Ga6Al2N3As5 (P1), neutral As interstitial, 32-atom cell, from the pure elements / PET-OMat-S (machine-learned potential) / energy of formation: 2.26 eV
Sn$_3$PtS$_4$Se$_4$ (Pm, no. 6), neutral vacancy on the S sublattice ($\mathrm{V_{S}}$) (site 1 of 4), 24-atom supercell, elemental reference states / optB88-vdW (remark: doubtful: it includes the strain energy of another functional's geometry) / energy of formation: 1.42 eV
ordered Hg$_{0.5}$Zn$_{0.5}$Se$_{0.75}$Te$_{0.25}$ (P-4m2, no. 115), neutral Se self-interstitial ($\mathrm{Se_{i}}$), 32-atom supercell, elemental reference states / LDA (remark: doubtful: it includes the strain energy of another functional's geometry) / energy of formation: 1.16 eV
Cs$_2$PdSeTe (Imm2, no. 44), neutral antisite Pd on the Te sublattice ($\mathrm{Pd_{Te}}$), 35-atom supercell, elemental reference states / r²SCAN / energy of formation: 2.59 eV
HfPd2In (P4/mmm), neutral Hf-on-Pd antisite, 32-atom cell, from the pure elements / r²SCAN / energy of formation: 1.52 eV
PtPdNi$_3$ (C2/m, no. 12), neutral antisite Pd on the Ni sublattice ($\mathrm{Pd_{Ni}}$) (next to 10 Ni and 2 Pt), 30-atom supercell, elemental reference states / PET-OMat-S (machine-learned potential) / energy of formation: 0.14 eV
HfZrPtS6 (P3m1), neutral S vacancy (site 6 of 6), 36-atom cell, from the pure elements / PET-OMat-S+D3(BJ) (machine-learned potential) / energy of formation: 3.75 eV
CaInN (P4/nmm, no. 129), neutral vacancy on the Ca sublattice ($\mathrm{V_{Ca}}$), 24-atom supercell, elemental reference states / GGA-PBEsol / energy of formation: 5.21 eV
Sb$_3$Se$_4$, neutral vacancy on the Se sublattice ($\mathrm{V_{Se}}$) (6-fold site) in a sheet, supercell size: 28 atoms, chemical potential limit: Sb-rich / BEEF-vdW (remark: doubtful: it includes the strain energy of another functional's geometry) / energy of formation: -1.20 eV
NbSeBr$_3$ (P2/c, no. 13), neutral vacancy on the Nb sublattice ($\mathrm{V_{Nb}}$), 40-atom supercell, elemental reference states / HSE06+D3(BJ) (remark: doubtful: it includes the strain energy of another functional's geometry) / energy of formation: 4.75 eV
chromium dinitride (P-6m2, no. 187), neutral vacancy on the Cr sublattice ($\mathrm{V_{Cr}}$), supercell size: 36 atoms, chemical potential limit: N-rich / GGA-PBEsol / energy of formation: 4.97 eV
ordered Ta$_{1.5}$Nb$_{0.5}$CN (P-6m2, no. 187), neutral vacancy on the C sublattice ($\mathrm{V_{C}}$), 32-atom supercell, elemental reference states / GGA-PBEsol / energy of formation: 1.43 eV
LaY2Cu2Al7 (C2/m), neutral La-on-Y antisite, 36-atom cell, from the pure elements / SG4 (remark: doubtful: it includes the strain energy of another functional's geometry) / energy of formation: 0.29 eV
Ca2Rh3P (R-3m), neutral Ca-on-Rh antisite, 24-atom cell, from the pure elements / HSE (remark: doubtful: it includes the strain energy of another functional's geometry) / energy of formation: 2.32 eV
Cs2SrCdCl6 (Fm-3m), neutral Cs vacancy, 30-atom cell, from the pure elements / HSE (remark: doubtful: it includes the strain energy of another functional's geometry) / energy of formation: 6.35 eV
Zr$_5$AlSn$_3$ (P6$_3$/mcm, no. 193), neutral Sn self-interstitial ($\mathrm{Sn_{i}}$), 36-atom supercell, elemental reference states / SG4 (remark: doubtful: it includes the strain energy of another functional's geometry) / energy of formation: 3.04 eV
WMo$_8$ (I4/mmm, no. 139), neutral O at an interstitial site ($\mathrm{O_{i}}$), supercell size: 27 atoms, chemical potential limit: W-rich / vdW-DF-C09 (remark: doubtful: it includes the strain energy of another functional's geometry) / energy of formation: -0.46 eV
HfZrCN (P4mm, no. 99), neutral vacancy on the Hf sublattice ($\mathrm{V_{Hf}}$) (next to 4 C and 2 N), 48-atom supercell, elemental reference states / PET-OMat-S (machine-learned potential) / energy of formation: 5.59 eV
Ca$_2$GeP$_2$ (Cmc2$_1$, no. 36), neutral P self-interstitial ($\mathrm{P_{i}}$), 30-atom supercell, elemental reference states / HSE (remark: doubtful: it includes the strain energy of another functional's geometry) / energy of formation: 1.41 eV
Hf$_3$Pt$_2$NiAl$_3$ (P31m, no. 157), neutral antisite Ni on the Pt sublattice ($\mathrm{Ni_{Pt}}$), 27-atom supercell, elemental reference states / GGA-PBEsol / energy of formation: 1.18 eV
Ca$_2$CoPt$_3$Si$_4$ (P-4m2, no. 115), neutral Ca self-interstitial ($\mathrm{Ca_{i}}$), 30-atom supercell, elemental reference states / SOGGA (remark: doubtful: it includes the strain energy of another functional's geometry) / energy of formation: 2.46 eV
TaMo$_3$ (P4/mmm, no. 123), neutral vacancy on the Mo sublattice ($\mathrm{V_{Mo}}$) (next to 4 Mo and 4 Ta), supercell size: 32 atoms, chemical potential limit: Ta-rich / r²SCAN+D3(BJ)-ATM+SOC (remark: doubtful: it includes the strain energy of another functional's geometry) / energy of formation: 3.79 eV
In$_5$GaAs$_4$Sb$_2$ (Pmm2, no. 25), neutral vacancy on the In sublattice ($\mathrm{V_{In}}$) (site 4 of 5), 24-atom supercell, elemental reference states / SevenNet-l3i5 (machine-learned potential) / energy of formation: 1.50 eV
Zn$_3$S$_2$Te (Imm2, no. 44), neutral vacancy on the Te sublattice ($\mathrm{V_{Te}}$), 30-atom supercell, elemental reference states / vdW-DF2 (remark: doubtful: it includes the strain energy of another functional's geometry) / energy of formation: 1.06 eV
Ni6AlTe2 (Cm), neutral Ni-on-Te antisite (5-fold site), 36-atom cell, from the pure elements / r²SCAN / energy of formation: 2.86 eV
ZrSb (Cmcm), neutral Zr vacancy (10-fold site), 36-atom cell, Sb-rich / GGA-PBEsol / energy of formation: 1.67 eV
SrLa$_5$In$_6$ (Immm, no. 71), neutral In self-interstitial ($\mathrm{In_{i}}$), 24-atom supercell, elemental reference states / r²SCAN+SOC (remark: doubtful: it includes the strain energy of another functional's geometry) / energy of formation: 1.25 eV
Hf2Se3 (P21/m), neutral Se interstitial, 30-atom cell, Se-rich / r²SCAN / energy of formation: 1.92 eV
Ca$_2$CuGa$_3$Al$_4$ (P-4m2, no. 115), neutral antisite Ga on the Al sublattice ($\mathrm{Ga_{Al}}$) (site 1 of 3), 30-atom supercell, elemental reference states / GGA-PBEsol / energy of formation: -0.02 eV
VPd$_9$Zn$_2$ (P4/mmm, no. 123), neutral antisite vanadium on the Zn sublattice, 48-atom supercell, elemental reference states / PET-OMat-S (machine-learned potential) / energy of formation: 0.02 eV
Nb$_{13}$Au$_3$ (Pmmm, no. 47), neutral antisite Au on the Nb sublattice ($\mathrm{Au_{Nb}}$) (site 3 of 6), supercell size: 32 atoms, chemical potential limit: Nb-rich / r²SCAN / energy of formation: 0.79 eV
Y5ZrSb6 (C2/m), neutral Y interstitial, 36-atom cell, from the pure elements / GGA-PBEsol / energy of formation: 2.94 eV